DFT results

tetragonal Ta4NbW intermetallic [#123], (110)-oriented surface, 9.2 Å film by r²SCAN+SOC (remark: doubtful) → electronic density of states near the Fermi level (within about 0.2 eV) 1.027 states/eV per atom
tetragonal Y5IrZn4 intermetallic [#123], (110)-oriented surface, 9.9 Å film by r2SCAN → surface energy per unit area 1.2 J/m^2
cubic barium bismuth oxide (Ba3BiO) [#221], In at the Bi position (InBi), 1 in 8 by vdW-DF3-opt2 (remark: doubtful) → electronic density of states near the Fermi level (within about 0.4 eV) 0.556 states/eV per atom
rock-salt scandium(III) nitride [#225], Y at the Sc position (YSc), 1 in 27 by HSE06 → substitution energy E_sub 1.1 eV
trigonal hafnium vanadium aluminum carbide (HfV3Al2C2) [#156], Mo at the vanadium position (Mo_V) (site 3 of 3), 1 in 12 by r2SCAN → electronic density of states near the Fermi level (within about 0.4 eV) 0.487 states/eV per atom
orthorhombic Hg3SSe2 [#36], (100)-oriented surface, 19.2 Å film by PBEsol → theoretical minimum direct band gap 0.148 eV
orthorhombic Mn2Co3CuNi2 intermetallic [#69] by PBEsol → V/N 11 Å3/atom
orthorhombic MgInBi intermetallic [#62], (010)-oriented surface, 10.0 Å film by HSE06 → theoretical band gap 0.0 eV
tetragonal ZrIn2Al intermetallic [#139], (100)-oriented surface, 10.3 Å film by r²SCAN+D3(BJ) (remark: doubtful) → electronic density of states near the Fermi level (within about 0.2 eV) 0.542 states/eV per atom
monoclinic Pt2Ag intermetallic [#11], (001)-oriented surface, 8.3 Å film by r²SCAN+SOC (remark: doubtful: it includes the strain energy of another functional's geometry) → surface energy per unit area 1.6 J/m^2
ZnGa2Po2Te2 [C2] by PET-MAD-S 1.6 (machine-learned potential) → formation energy -0.4 eV/atom
rock-salt baria, H at the O position (HO), 1 in 16 by r2SCAN → theoretical largest energy gap near the Fermi level 2.352 eV, theoretical ε(lowest unoccupied) − ε(highest occupied) 0.000 eV [experimental value: undoped BaO (Fm-3m): band gap = 4.2 eV (single crystal)]
tetragonal TiPd intermetallic [#123], (110)-oriented surface, 21.7 Å film by r2SCAN → mean nearest-neighbor separation 2.755 Å, film thickness measured between the outermost atomic centers 20.01 Å, shortest interatomic distance 2.694 Å
trigonal Ba3Se2Po [#164], (10-10)-oriented surface, 4.1 Å film by PBEsol → surface energy per unit area 0.6 J/m^2
monoclinic Sb2SSeTe [#12], atomically thin sheet, 1 layer by HSE06+D3(BJ) → theoretical minimum direct band gap 1.083 eV
monoclinic Ga3Al2As4Sb [#8], neutral Ga monovacancy (VGa) (site 2 of 3), 30-atom cell, from the pure elements by PBEsol → defect formation enthalpy ΔHf 3.2 eV
CsNa2F3 [Immm], (010) surface, 11.4 Å film by WC → ionization potential (IP) 6.0 eV
monoclinic RbKSb2S4 [#5], (100)-oriented surface, 7.6 Å film by PBEsol → theoretical band gap 1.7 eV
tetragonal HfIn2 intermetallic [#123], Ge at the In position (GeIn), 1 in 16 by HSE06 → electronic density of states near the Fermi level (within about 0.4 eV) 0.547 states/eV per atom
orthorhombic Ca5Si2Bi [#69], neutral Ca monovacancy (VCa) (9-fold site), 32-atom cell, from the pure elements by PBEsol → defect formation enthalpy ΔHf 1.9 eV
MgCd2HgTe4 [R3m] by WC → theoretical band gap 0.4 eV
orthorhombic magnesium nickel oxide (MgNiO3) [#62], (100)-oriented surface, 5.1 Å film by r²SCAN+rVV10 → conduction band minimum below the vacuum level 5.8 eV
tetragonal TaGa2Al intermetallic [#139], (100)-oriented surface, 15.2 Å film by PBEsol → electronic density of states near the Fermi level (within about 0.2 eV) 0.352 states/eV per atom
Bi2In2Sb2Se9 [C2/m] by HSE06+D3 → lattice parameter along the a axis 21.00 Å, b-axis length 4.006 Å, unit-cell edge length c 10.01 Å, calculated density 6.471 g/cm^3, mean nearest-neighbor separation 2.750 Å, β (conventional cell) 102.4 degrees